At the DFT (r2SCAN) level, Sn₂HgPb₂S₅ (R-3m, No. 166) shows a mean electron effective mass of 0.26 m_e.